Calculated properties

## Co3PdNi4 (space group R3m)
PBEsol results
density of states within about 0.4 eV of the Fermi level: 1.248 states/eV per atom
spin polarisation near the Fermi level: -63.10 %
largest spin moment on one atom: 1.803 μB

## BaNiRuGe2 (space group I-4m2), Mn-on-Ru substitution (Mn_Ru), 1 out of 5
r²SCAN results
density of states within about 0.4 eV of the Fermi level: 0.419 states/eV per atom

## Ba6PtNi (space group P-31c)
r²SCAN results
density of states within about 0.4 eV of the Fermi level: 0.834 states/eV per atom

## Cr2InS4 (space group I41/amd)
r²SCAN results
density of states within about 0.4 eV of the Fermi level: 0.368 states/eV per atom
spin polarisation near the Fermi level: 73.82 %
largest spin moment on one atom: 3.217 μB

## ZrTa2C3 (space group Immm)
LDA results
density of states within about 0.4 eV of the Fermi level: 0.285 states/eV per atom

## MnGa4 (space group R-3m), Ru-on-Mn substitution (Ru_Mn), 1 out of 6
HSE06 results
density of states within about 0.4 eV of the Fermi level: 0.223 states/eV per atom
spin polarisation near the Fermi level: 6.19 %
net spin moment of the cell: 0.407 μB
largest spin moment on one atom: 2.776 μB

## RhAuCu2 (space group P4/mmm), neutral Au vacancy (V_Au), simulation box of 32 atoms
PBEsol results
density of states within about 0.4 eV of the Fermi level: 0.979 states/eV per atom

## Zr2RuGa3 (space group P63/mmc)
r²SCAN results
density of states within about 0.4 eV of the Fermi level: 0.658 states/eV per atom

## Zr4GaGe7 (space group C2), Y-on-Zr substitution (Y_Zr) (next to 10 Ge), 1 out of 16
r²SCAN results
density of states within about 0.4 eV of the Fermi level: 0.239 states/eV per atom

## Zr2Ir3PtSi4 (space group P-4m2)
SCAN+rVV10 results
density of states within about 0.4 eV of the Fermi level: 0.344 states/eV per atom

## Zr4SnPN2 (space group P-6m2), neutral O interstitial defect (O_i), simulation box of 32 atoms
LDA results
density of states within about 0.4 eV of the Fermi level: 0.356 states/eV per atom

## RhPd2In4 (space group I4/mmm)
MS1 results
density of states within about 0.4 eV of the Fermi level: 0.464 states/eV per atom

## TiNbRu6 (space group P4/mmm), neutral Ti on the Ru site (Ti_Ru) (next to 8 Ru and 4 Ti), simulation box of 32 atoms
rev-vdW-DF2 results
density of states within about 0.4 eV of the Fermi level: 1.123 states/eV per atom

## HfTiGe (space group I4/mmm), neutral B interstitial, 30-atom cell
PBEsol results
density of states within about 0.4 eV of the Fermi level: 0.729 states/eV per atom

## Mg2FeO4 (space group Fddd), neutral Mg vacancy, 28-atom cell
HSE06 results
density of states within about 0.4 eV of the Fermi level: 0.008 states/eV per atom
net spin moment of the cell: 14 μB
largest spin moment on one atom: 3.363 μB

## TaV3Mo4 (space group Pmmm)
HISS results
density of states within about 0.4 eV of the Fermi level: 0.678 states/eV per atom